RPBE ΔSCF on r2SCAN+rVV10 geometries predicts that a surface Mo atom (bonded to H, O and 10 Mo, and to C of the adsorbate; 1.0 Å below the adsorbate-free surface's top heavy atom) beside intact adsorbed AlEt3 on Mo(110), with half a layer of O in threefold hollows (2×1) (coverage 0.89 per nm²) (remark: its lab check passed, but had no case like this; at best metastable, as a reacted form is lower) has an E<sub>B</sub>(Mo 3d5/2) (E<sub>F</sub> = 0, calibrated to one experimental line) of 228.09 eV and a ΔBE(Mo 3d5/2) vs. the substrate peak of 0.19 eV.